DFT results

| Compound | Symmetry | Case | Theory | Remark | Result |
|---|---|---|---|---|---|
| α-cristobalite SiO₂(101) surface with 4.9 single silanol groups per nm² | - | O atom (in C4H11O2Si; bonded to C and Si; accepting an H bond from O) of the adsorbed product of the step O-Si(nPr)(OMe)2* + H2O → O-Si(nPr)(OH)(OMe)* + MeOH (earlier: Si(nPr)(OMe)3 binds at O-H and loses OMe as MeOH), coverage 0.61 per nm² | r2SCAN ΔSCF on r2SCAN+rVV10 geometries | its lab check passed, but had no case like this; the product may have lower forms | O 1s BE (vs. E_vac of the adsorbate-free surface, one-point calibration to experiment) 538.10 eV; O 1s binding energy shift relative to the substrate peak 0.13 eV; O 1s core-level shift excluding final-state screening, relative to the same line of the substrate 0.08 eV; final-state (screening) contribution to the O 1s binding energy shift from the substrate line 0.05 eV |
| surface reaction SiH₂OC(CH₃)(CHC(CH₃)(O))(ads) → acac(ads) + SiH₂(ads) on NiSi₂(111) with Si termination | - | acac: acetylacetonate | harmonic transition-state theory on optB88-vdW//rev-vdW-DF2 | the same calculation in rev-vdW-DF2 missed its lab check on barriers | 200 °C forward rate constant, log10(k/s⁻¹) 2.5; 300 °C forward rate constant, log10(k/s⁻¹) 4.7; 400 °C forward rate constant, log10(k/s⁻¹) 6.2; log10 of the reverse rate coefficient in s⁻¹ per surface site at 300 °C, for unit coverages of the reacting species 8.7 |
| Ru(acac)3 adsorbed on hydroxylated monoclinic HfO2(-111), with 2.3 terminal OH and 2.3 bridging OH per nm² | - | coverage 0.57 per nm², intact | r2SCAN+rVV10 | partly dissociated, with a bond stretched by over 18% | Bader net charge on the adsorbed molecule or its fragments -0.11 e; vacuum energy level shift on adsorption -1.12 eV; absolute net spin population of the adsorbate from Hirshfeld analysis 0.94 μB |
| amorphous multicomponent oxide with In, Ga and Zn cations in a mole ratio of 3:1:2 | - | O atom (bonded to 1 In and 3 Zn; 3.20 Å from the defect) at interstitial H (charge -1; as a hydroxyl; nearest metals Zn at 2.5 Å, Ga at 2.9 Å, In at 2.9 Å, Ga at 2.9 Å and In at 3.0 Å) | HSE06 on r2SCAN geometries | such values missed their lab check; a learned potential made the glass; it may ionize in a larger cell; metals trap two of the electrons, and in HSE06 such forms are almost never as stable as charge +1 | ¹⁷O NMR quadrupolar coupling parameter C_Q 3.11 MHz |
| bare (111) face of Cu₂O | - | Cl atom (in Cl3Hf; bonded to Hf) of the adsorbed product of the step HfCl4 → HfCl3* + Cl*, coverage 0.81 per nm² | HSE06 ΔSCF on r2SCAN+rVV10 geometries | its lab check passed, but had no case like this; another termination may be more stable; the surface is metastable, as it has a lower form; the product may have lower forms; less sure, as electrons probably drifted into a level that the hole pulls down | Cl 2p3/2 BE (vs. E_vac of the adsorbate-free surface, one-point calibration to experiment) 203.54 eV |
| non-crystalline InGaZnO₄ carrying 6.9 OH per nm² of surface | - | C atom (bonded to 3 H and Ga; one of 3 alike) of intact adsorbed GaMe3, coverage 0.86 per nm² | PBEsol ΔSCF on r2SCAN+rVV10 geometries | its lab check passed, but had no case like this; one small patch, and a learned potential made the glass; the surface is metastable, as it has a lower form; at best metastable, as a reacted form is lower | C 1s BE (vs. E_vac of the adsorbate-free surface, one-point calibration to experiment) 288.26 eV |
| beta-Ga₂O₃ | C2/m | substitutional C on the O site (CO), in its lowest form at each charge | DFT-r2SCAN | not checked against measurements | V_rel (q = 0) 5.8 Å3; formation energy sensitivity to equibiaxial tensile strain in the (001) plane for the defect with charge 0, ∂E_form/∂ε -243 meV/%; formation energy change per unit tensile strain under [100] uniaxial stress, defect charge 0 -100 meV/% |
| NiSi | Pnma | MnP-type structure, axes b < a < c, in tension along [010], other stresses relaxed | DFT-PBEsol | not well converged with the k-mesh, so an early peak may not be real | σ_true (tension, ε = 1%) 0.96 GPa; σ_true (tension, ε = 2.5%) 2.42 GPa; σ_true (tension, ε = 5%) 5.51 GPa; σ_true (tension, ε = 7.5%) 8.62 GPa; σ_true (tension, ε = 10%) 9.55 GPa; σ_true (tension, ε = 12.5%) 10.7 GPa |
| tetragonal P4mm PbTiO₃(001) ferroelectric capacitor with Pt(001) electrodes under short-circuit boundary conditions | - | 17 cation planes thick, ending in PbO, fcc Pt strained to fit the film, single domain, with Ba in place of all the outermost cations at its top interface, polarized away from the top interface, at the interface that the polarization points away from | r2SCAN+rVV10 | not checked against measurements; an interface reacted | interface distance d from the film's terminal cations to the electrode's first atomic layer 2.91 Å; intralayer buckling of the electrode's 1st layer 0.38 Å; electrode Bader charge (half nearest the interface) 0.81 e/nm²; mean QTAIM charge of the outermost O atoms in the film -1.06 e; max. height of film O above the film's terminating cation layer 0.75 Å |
| MgRu₂Sc₃ | P4/mmm | - | DFT-PBEsol | not checked against measurements | λ 0.241; electron–phonon transport coupling parameter λ_tr for current along a 0.237; transport EPC constant λ_tr (c axis) 0.233; ω_log 18.6 meV |
| non-crystalline TiO₂ with 4.1 surface OH groups per square nanometer | - | MoCl5 adsorbed on a full inhibitor layer of acetic acid (bound by AcOH + OH* → C2H3O2* + H2O; 4.1 per nm²), less one molecule per cell,, 1.46 nm² cell | transition-state theory on rev-vdW-DF2//r2SCAN+rVV10 | not checked against measurements; one patch of a glass that a learned potential made; with estimated vibrations | activation energy of non-dissociative desorption at 400 °C (Arrhenius) 0.94 eV; common logarithm of k_des in s⁻¹ for the molecularly adsorbed species leaving intact at 250 °C 9.5; common logarithm of k_des in s⁻¹ for the molecularly adsorbed species leaving intact at 400 °C 11.5; common logarithm of k_des in s⁻¹ for the molecularly adsorbed species leaving intact at 550 °C 12.8 |
| CH₂CHCC* on Mo(110) | - | - | RPBE//rev-vdW-DF2 | the same calculation in rev-vdW-DF2 missed its lab check | E_f (vs. CH₄(g), H₂(g)) 4.13 eV |
| clean Si(001)-(2×1) with one subsurface As atom just below the reaction site | - | reaction SiH3CH3(g) → SiH2CH3* + H* (dissociative adsorption) at the two atoms of one dimer (bare Si and bare Si), 2.36 nm² cell | r2SCAN+rVV10 | - | d(Si-Si) of the new bond, product 2.34 Å; d_H-Si (new bond, final state) 1.49 Å |
| amorphous In-Ga-Zn oxide (In:Ga:Zn = 2:1:1) | - | O atom (bonded to 2 In and 1 Zn at 1.84 to 2.16 Å), defect-free, quenched sample 6 | LAK on r2SCAN geometries | such values missed their lab check; a learned potential made the glass | ¹⁷O NMR quadrupolar coupling parameter C_Q 4.74 MHz |
| Ge | Fd-3m | interstitial Na at the intrinsic stacking fault on (111), charge +1 | HSE06 on r2SCAN geometries (VASP) | not checked against measurements | ΔE_seg, most favourable site in the fault, negative values favouring segregation -0.550 eV |
| amorphous multicomponent oxide with In, Ga and Zn cations in a mole ratio of 5:1:6 | - | O atom (of a hydroxyl; neighbours Ga at 2.05 Å (which has 5 O), Zn at 2.12 Å (5 O), In at 2.22 Å (5 O); H at 0.984 Å; 0.98 Å from the defect) at interstitial H (charge +1; as a hydroxyl; nearest metals Zn at 2.6 Å, Ga at 2.7 Å, Zn at 2.8 Å, Zn at 2.8 Å and In at 2.9 Å), 1 eV broadening, energy scale calibrated to ZnO's measured peak | r2SCAN with a full core hole | not checked against measurements; a learned potential made the glass | O K-edge XANES peak height (absolute cross section, peak 1 of 3) 1.04 Mb; O K-edge XANES peak height (absolute cross section, 2nd of 3 peaks) 1.29 Mb; σ_abs at the 3rd of 3 O K-edge peaks 0.46 Mb |